adsorbate-free Ru(0001), Hf atom (bonded to O and 7 C, and to 3 Ru of the surface) of intact adsorbed Hf(MeCp)2Me(OMe), coverage 0.63 per nm² / RPBE ΔSCF on r2SCAN+rVV10 geometries (remark: not checked against measurements; partly dissociated, with a bond stretched by over 18%; at best metastable, as a reacted form is lower; less sure for a transition metal in a compound) / core-level Hf 4f7/2 binding-energy shift (relative to Hf bonded to O and 11 C in gaseous Hf(MeCp)2Me(OMe), after adding the adsorbate-free surface's work function) -0.36 eV
HfF4(-111), reaction Hf* + 4 F* + 2 CH4(g) → Hf vacancy + HfF2(CH3)2(g) + 2 HF(g) at a top Hf atom (originally bonded to 6 F), 1.78 nm² cell / r2SCAN+rVV10 (remark: this method missed its lab check on which materials etch) / overall reaction energy per atom removed 7.66 eV
amorphous In-Ga oxide (In:Ga = 3:1), H atom (neighbours In at 1.87 Å (which has 6 O), In at 2.14 Å (5 O); nearest O at 2.44 and 2.59 Å; H at 2.20 Å) at an O vacancy holding two H (charge 0; as two H on metals; the missing O was bonded to 3 In and 1 Ga; nearest metals In at 2.1 Å, Ga at 2.2 Å, In at 2.3 Å, In at 2.4 Å and In at 3.3 Å) / LAK on r2SCAN geometries (remark: such values missed their lab check, which had only other elements; a learned potential made the glass) / quadrupole coupling C_Q of ²H 0.033 MHz / field-gradient asymmetry η 0.66
TS2 of aqueous HF/HCl etching of the Si-N bond in Si(NHSiH3)2(NH2)-NHSiH3, a silicon nitride cluster, 3 further explicit waters, etchant at 1 mol/L, its parts already together, associative path; at this point: H transfer / B3LYP-D4/C-PCM / Si-N distance (bond to the leaving group) 1.729 Å / magnitude of the imaginary frequency 661 cm-1
reaction Ir(CH2CHCHCH2)(Cp)* → Ir(CH2CHCCH2)(Cp)* + H* on Ir(211) precovered with 7.7 CO per nm², 1.82 nm² cell / RPBE//rev-vdW-DF2 / energy of the transition state relative to the gas-phase reactant 1.40 eV
amorphous mixed oxide of indium, gallium and zinc in the atomic proportions 1:4:1, Ga atom (neighbours O at 1.86, 1.96, 2.01 and 2.03 Å; H at 1.57 Å; nearest metal Ga at 2.90 Å; 1.57 Å from the defect) at an O vacancy with one H 2.6 Å away (charge -1; as H on metal; the missing O was bonded to 1 In and 2 Ga; the metals nearest to the vacant site are Ga at 1.4 Å, In at 1.9 Å, Ga at 2.1 Å, Zn at 3.1 Å and Ga at 3.4 Å) / LAK on r2SCAN geometries (remark: such values missed their lab check; a learned potential made the glass; metals trap two of the electrons, and in HSE06 such forms are almost never as stable as charge +1) / quadrupole coupling C_Q of ⁷¹Ga -26.7 MHz / field-gradient asymmetry η 0.72
beta-carborundum, diffusion of interstitial palladium, path: the lowest for long-range travel, charge +1 / DFT-r2SCAN (remark: not checked against measurements) / migration barrier 1.50 eV / migration volume (positive if pressure raises the barrier) 0.5 Å³ / slope of the migration barrier with tensile biaxial strain in the (001) plane (minimum over orientations) -57 meV/% / slope of the migration barrier with tensile biaxial strain in the (001) plane (maximum over orientations) 71 meV/% / slope of the migration barrier with tensile strain under uniaxial stress along [110] (minimum over orientations) -118 meV/% / slope of the migration barrier with tensile strain under uniaxial stress along [110] (maximum over orientations) 84 meV/%
pre-reactive complex of the abstraction IrH(PF3)4 + H → Ir(PF3)4 + H2 in the gas phase, doublet / PBE0-D3(BJ)//ωB97X-D3(BJ) (remark: not checked against measurements; strong spin-orbit coupling is left out) / enthalpy at 298 K relative to the separated reactants -0.5 kJ/mol